Computed values

Within RPBE, Co3Pd5 (Cmmm) (remark: on (221)) is found to have a DFT-RPBE potential of zero charge (pzc) of -0.01 V and a Cdl (RPBE) of 16.4 μF/cm².
Pd3Au5 (P-4m2) was studied in RPBE (remark: on (112)), where its DFT-RPBE potential of zero charge (pzc) equals 0.42 V and its Cdl (RPBE) equals 14.8 μF/cm².
Within RPBE, In2BiTe (P-3m1) (remark: on (0001)) is found to have a DFT-RPBE potential of zero charge (pzc) of -0.46 V and a Cdl (RPBE) of 8.7 μF/cm².
ZnPbBiAs (R3m) (face: (0 0 1)) was studied in RPBE (remark: on (0001)), where its DFT-RPBE potential of zero charge (pzc) equals -1.20 V and its Cdl (RPBE) equals 14.3 μF/cm².
Within RPBE, Pd (Fm-3m) (remark: on (111)) is found to have a DFT-RPBE potential of zero charge (pzc) of 0.37 V and a Cdl (RPBE) of 14.9 μF/cm².